First-principles data

We ran HSEsol on titanium(IV) carbonate [P-3, No. 147] and found that its magnetization M is 0.00 μ_B/atom.